| formula | symmetry | case | method | remark | result | measured |
|---|---|---|---|---|---|---|
| Ti4CrMoN6 | C2/m | +1.2% [100] uniaxial strain | CHGNet 0.3.0 (machine-learned potential) | - | strain energy per atom 0.474 meV atom⁻¹; σ_uniaxial (tensile > 0) 1.337 GPa | - |
| rocksalt cerium monosulfide | - | - | PBEsol | - | ν_H 0.268; longitudinal wave velocity of the polycrystalline aggregate 5.164 km s⁻¹; transverse wave speed c_T in a polycrystalline solid 2.909 km s⁻¹; Debye temperature from elastic constants 344.3 K | - |
| InAlNSb | R3m | - | rSCAN | - | formation energy per atom -0.11 eV atom⁻¹ | - |
| altaite (lead(II) telluride) | - | +1.5% [111] uniaxial strain | PBE | - | cell length a 6.581 Å; crystal density 7.806 g/cm³; average distance from each atom to its closest neighbor 3.290 Å; minimum distance from Pb to its nearest neighbors 3.290 Å; distance from lead to the furthest atom in its first coordination sphere 3.290 Å; mean transverse strain ε_trans -0.495 % | unstrained PbTe (altaite, Fm-3m): density = 8.16 g/cm³ (293 K); unstrained PbTe (rocksalt, Fm-3m): a = 6.462 Å (300 K) |
| perovskite barium tin oxide | - | -0.5% [001] uniaxial strain | r2SCAN | - | crystal density 7.157 g/cm³; average distance from each atom to its closest neighbor 2.235 Å; minimum distance from O to its nearest neighbors 2.057 Å; distance from oxygen to the furthest atom in its first coordination sphere 2.070 Å; mean transverse strain ε_trans 0.119 % | unstrained BaSnO3 (cubic, Pm-3m): density = 7.24 g/cm³ (298 K) |
| IrNiGe | P6_3/mmc | - | PBE | - | electronic density of states near the Fermi level (within about 0.2 eV) 0.612 states/eV per atom | - |
| MgCdZnS3 | P3m1 | - | MACE-MPA-0 (machine-learned potential) | - | C44 16.19 GPa; ν_H 0.341; longitudinal wave velocity of the polycrystalline aggregate 4.847 km s⁻¹; transverse wave speed c_T in a polycrystalline solid 2.381 km s⁻¹; Debye temperature from elastic constants 279.1 K | - |
| ScTaO4 (scandium tantalate) | P2_1/c | (001)-plane biaxial strain: -3.6% | PBE | doubtful | hole conductivity effective mass (directional harmonic mean) 2.381 m0 | - |
| ZrCl4 (zirconium(IV) chloride) | P2/c | at 4 GPa | r2SCAN+D3(BJ) | - | electron band mass 1.50 m0 | - |
| PbSnS3 | R3m | - | rev-vdW-DF2 | - | crystal density 5.716 g/cm³; average distance from each atom to its closest neighbor 2.656 Å; cell length a 3.827 Å; c-axis lattice parameter 29.00 Å; average S-site bond length (first coordination sphere) 2.860 Å | PbSnS3 (orthorhombic, Pnma): density = 6.01 g/cm³ (calculated from X-ray cell) |
| Mg3SiTe | Pmmm | - | LDA | - | formation energy per atom -0.17 eV atom⁻¹ | - |
| Bi2ScSbTe6 | - | nanosheet | PBEsol | doubtful | electron affinity (EA) 4.64 eV | - |
| InGaO3 | R3c | (11-20)-plane biaxial strain: +1.5% | PBE | - | strain energy per atom 3.639 meV atom⁻¹; average in-plane stress (tensile positive) 3.534 GPa | - |
| IrPtCu6 | P-6m2 | - | r2SCAN+rVV10 | - | electronic density of states near the Fermi level (within about 0.2 eV) 0.555 states/eV per atom | - |
| ThPd2Si2 | I4/mmm | +1.6% biaxial strain in the (001) plane | SevenNet-l3i5 (machine-learned potential) | - | volume per atom 18.3 A^3/atom | - |
| Ti2SiGe | Pmma | - | LDA | - | bulk modulus 125 GPa | - |